Simulation summary

| crystal | symmetry | case | functional | result |
|---|---|---|---|---|
| copper dialuminide | I4/mcm, No. 140 | randomly distributed Zn_Al substitutional defects, 11.9 per 100 lattice sites, or 18% of the Al sites | PBEsol | typical Zn–Zn nearest-neighbor distance 2.99 Å; typical distance d(Zn–Cu) to the closest Cu atom 2.55 Å; typical distance d(Zn–Al) to the closest Al atom 2.68 Å; typical Cu–Cu nearest-neighbor distance 2.37 Å; typical distance d(Cu–Al) to the closest Al atom 2.53 Å; typical Al–Al nearest-neighbor distance 2.70 Å |
| Rh | Fm-3m | randomly placed Zn atoms on Rh sites, 12.0 per 100 lattice sites | PBEsol | typical Zn–Zn nearest-neighbor distance 2.69 Å; typical distance d(Zn–Rh) to the closest Rh atom 2.66 Å; typical Rh–Rh nearest-neighbor distance 2.65 Å |
| copper | Fm-3m, No. 225 | randomly distributed Zn_Cu substitutional defects, 12.0 per 100 lattice sites | PBEsol | typical Zn–Zn nearest-neighbor distance 2.62 Å; typical distance d(Zn–Cu) to the closest Cu atom 2.52 Å; typical Cu–Cu nearest-neighbor distance 2.52 Å |